| Crystal | Symmetry | Functional | Highest longitudinal-optic (LO) polar mode frequency [cm⁻¹] |
|---|---|---|---|
| CuGe₂P₃ | Cc, monoclinic | r2SCAN | 405 |
| Ag₂Sr₅O₈ | I4/mmm, tetragonal | r2SCAN | 600 |
| Cs2BeF4 | Pnma | r2SCAN | 864 |
| Al2Si2O5(OH)4 | P1 | r2SCAN and r2SCAN+rVV10 | 3838 |
| ZrCa₂Si₄O₁₂ | P2₁/m, monoclinic | r2SCAN | 1199 |
| CoSiF₆ | R-3, rhombohedral | r2SCAN+U and HSE06 | 852 |
| PuSO₇Te | P2₁/c, monoclinic | r2SCAN+rVV10 and HSE06 | 1264 |
| Ca₃Te₂S | P-3m1, trigonal | r2SCAN and r2SCAN+rVV10 | 287 |
| Zn4In2O7 | P63/mmc | r2SCAN | 759 |
| LaCrOS2 | Pnma | r2SCAN and PBEsol+U | 586 |
| MnBiS₂Br | C2/m, monoclinic | r2SCAN and PBEsol+U | 311 |
| SrB₂S₄ | R-3, rhombohedral | r2SCAN | 964 |
| SnS₂C₂N₂ | P-1, triclinic | r2SCAN and r2SCAN+rVV10 | 2182 |
| InTeI | P2₁/c, monoclinic | r2SCAN and r2SCAN+rVV10 | 199 |
| CuSmCaO₃Cl | P4/nmm, tetragonal | r2SCAN and HSE06 | 654 |
| Sr3Al3TaSi2O14 | P321 | r2SCAN | 1050 |
| Ba2YInTe5 | Cmc21 | r2SCAN and r2SCAN+rVV10 | 202 |
| orthorhombic TaLaO₄ | - | r2SCAN | 851 |
| Rb₂P₂S₆ | Immm, orthorhombic | r2SCAN and r2SCAN+rVV10 | 693 |
| CsTeF₅ | Pnma, orthorhombic | r2SCAN | 619 |
| InGa7O12 | P-1 | r2SCAN | 786 |
| Sc₂S₃ | P-1, triclinic | r2SCAN | 406 |
| ordered Mg₀.₇₅Hg₀.₂₅O | Cmmm, orthorhombic | r2SCAN | 639 |
| Cu2ZnGeTe2S2 | C2 | r2SCAN | 341 |
| BeCN₂ | I-42d, tetragonal | r2SCAN | 2295 |
| Na₂PtO₆H₆ | P-3, trigonal | r2SCAN and r2SCAN+rVV10 | 3611 |
| Ba₂MnB₂O₆ | R-3m, rhombohedral | r2SCAN+U and HSE06 | 1331 |
| Ga₂ZnTe₃S | P1, triclinic | r2SCAN and r2SCAN+rVV10 | 340 |
| NiBa₃ON₂ | P4/mmm, tetragonal | r2SCAN and PBEsol+U | 787 |
| KGd(CO3)F2 | Fddd | r2SCAN and HSE06 | 1536 |
| NbFeSr₂O₆ | P2₁/c, monoclinic | r2SCAN+U and HSE06 | 761 |
| BiBaO₂F | P2₁/m, monoclinic | r2SCAN | 635 |